First-principles data

Calculations on the band of the C-H stretch of CH3 bonded to N (one mode per cell) at the reacting site after the step O-H* + HfCp(NMe2)3 → O-Hf(NMe2)3* + CpH on α-cristobalite SiO<sub>2</sub>(101) with a single-silanol density of 4.9 nm⁻² (supercell cross-section 1.6 nm²) with rev-vdW-DF2 (remark: not checked against measurements; the product may have lower forms) yield an integrated IR absorption intensity per cell, polarised along the surface normal of 7.2 km/mol. With r2SCAN+rVV10, we obtain for the band of the Si-O stretch of OH bonded to Si (4 modes per cell) at the reacting site after the step O-H* + SiMe3(NMe2) → O-SiMe3* + HNMe2 on Si(111), with one OH on each top Si atom (1.2 nm² cell) (remark: not checked against measurements; an idealized termination; the product may have lower forms) an integrated IR absorption intensity per cell, polarised along the surface normal of 85 km/mol. Calculations on the band of the antisymmetric Zn-O stretch of O bonded to Hf and two Zn (one mode per cell) at the reacting site before the step O-HfCl3* + H2O → O-HfCl2(OH)* + HCl (earlier: HfCl4 binds at O-H and loses Cl as HCl) on amorphous InGaZnO4 with 6.9 OH per nm² (1.2 nm² cell) with rev-vdW-DF2 (remark: not checked against measurements; one small patch, and a learned potential made the glass; other bonds also changed, which the equation doesn't show) yield an integrated IR absorption intensity per cell, polarised along the surface normal of 1.6 km/mol. With DFT (PBEsol), we obtain for the band of the N-H stretch of NH bonded to Hf and Si (one mode per cell) at the reacting site after the step N-H* + Hf(NMe2)4 → N-Hf(NMe2)3* + HNMe2 on amorphous Si<sub>3</sub>N<sub>4</sub> with 4.3 NH<sub>2</sub>/nm² and 4.3 NH/nm² (supercell cross-section 1.2 nm²) (remark: not checked against measurements; one small patch, and a learned potential made the glass; the product may have lower forms) an integrated IR absorption intensity per cell, polarised along the surface normal of 0.9 km/mol.